Within DFT-HSE06, Sr2Mg2HfScPt4 [C222] is found to have a formation energy per atom of -0.9 eV/atom.

Within RPA@r2SCAN, TaNi2Al [P4/mmm] is found to have a formation energy per atom of -0.4 eV/atom.

CrCo5 [P-62m] was studied in RPA@PBEsol (remark: doubtful: it includes the strain energy of another functional's geometry), where its formation energy per atom equals 0.1 eV/atom.

Within DFT-HSE06, Ca2CuZn3 [R-3m] is found to have a formation energy per atom of -0.2 eV/atom.

Within DFT-r2SCAN, AgCu [Pm-3m] is found to have a formation energy per atom of 0.1 eV/atom.

luzonite (Cu3AsS4) was studied in DFT-HSE06, where its formation energy per atom equals -0.3 eV/atom. When Cu3AsS4 (phase not stated) is measured, the formation enthalpy is -172.2 kJ/mol (298 K, EMF).

B11 TiAu [P4/nmm] was studied in DFT (LDA), where its formation energy per atom equals -0.5 eV/atom.

Hf3PtS3Se5 [P3m1] was studied in vdW-DF2, where its formation energy per atom equals -1.2 eV/atom.